## alpha-MgH2 (P42/mnm), Cu substituting for Mg, 1 in 16
r2SCAN meta-GGA results
net spin moment of the cell: 0.999 μB
largest spin moment on one atom: 0.420 μB

## wurtzstannite CdCu2GeS4, bromine substitutional on sulfur (Br_S) (site 2 of 3), doped with 12.5% bromine
GGA-PBE results
remark: doubtful: the moment doesn't fit the electron count, so bands are partly filled on this k-mesh
net spin moment of the cell: 0.533 μB
largest spin moment on one atom: 0.072 μB

## RbKAl2F8 (Cmmm), neutral F vacancy (site 3 of 3), 24-atom cell
GGA-PBEsol results
net spin moment of the cell: 1 μB
largest spin moment on one atom: 0.027 μB

## layered CoLiO2, lead substitutional on lithium (Pb_Li), on 1 of 7 sublattice sites
revTPSS results
net spin moment of the cell: 1 μB
largest spin moment on one atom: 0.165 μB

## GaAlN2 (Cm), Zn substituting for Al (site 1 of 3), 1 in 9
GGA-PBE results
remark: doubtful
net spin moment of the cell: 0.380 μB
largest spin moment on one atom: 0.028 μB

## NbAlMg2O6 (#146), neutral aluminum vacancy (V_Al), 40-atom supercell
r2SCAN meta-GGA results
net spin moment of the cell: 3 μB
largest spin moment on one atom: 0.391 μB

## GaInTe2 (#187), lead substitutional on gallium (Pb_Ga), doped with 12.5% lead
PBE+D3(BJ) results
remark: doubtful: the moment doesn't fit the electron count, so bands are partly filled on this k-mesh
net spin moment of the cell: 0.605 μB
largest spin moment on one atom: 0.062 μB

## CaB2PtO6 (#148), silicon substitutional on boron (Si_B), doped with 12.5% silicon
GGA-PBE results
net spin moment of the cell: 1 μB
largest spin moment on one atom: 0.578 μB